DFT results

Task: estimate the r2SCAN+rVV10 result for the reaction N-H* + InMe3 → N-InMe2* + CH4 (first ligand exchange) on (101)-oriented alpha-cristobalite SiO2 with a surface concentration of 4.9 NH2/nm2 (in-plane supercell area of 1.63 nm²) (remark: the surface is metastable, as it has a lower form).
Answer: length of the new In-N bond in the product 2.12 Å